{"formula": "OH-terminated amorphous HfO2 (6.7 OH nm⁻²)", "case": "reaction O-H* + Hf(OiPr)4 → O-Hf(OiPr)3* + iPrOH (Hf(OiPr)4 = tetraisopropoxohafnium) at a full inhibitor layer of bis(dimethylamino)dimethylsilane (bound by SiMe2(NMe2)2 + H* → SiC4H12N* + C2H7N; 1.7 per nm²), less one molecule per cell,, simulation cell cross-section 1.19 nm²", "xc": "r2SCAN+rVV10", "remark": "one patch of a glass that a learned potential made", "transition-state Bader charge of the reacting H atom [e]": 0.61, "transition-state Bader charge of the reacting Hf atom [e]": 2.66}
{"formula": "(0001) surface of β-Si3N4 bearing 6.0 chlorine atoms and 6.0 NH groups per square nanometer", "case": "reaction N-H* + HfCp(NMe2)3 → N-Hf(C5H5)(NMe2)2* + HNMe2 (HfCp(NMe2)3 = (cyclopentadienyl)tris(dimethylamido)hafnium), simulation cell cross-section 1.50 nm²", "xc": "r2SCAN+rVV10", "remark": "an unconfirmed saddle", "transition-state Bader charge of the reacting H atom [e]": 0.48, "transition-state Bader charge of the reacting Hf atom [e]": 2.36}